Computed values

At the optB88-vdW level, ordered Sr₀.₅Ca₀.₅S₃ (No. 81) shows a mixing enthalpy with respect to P-421m SrS₃ and P-421m CaS₃ of 1.849 meV atom⁻¹.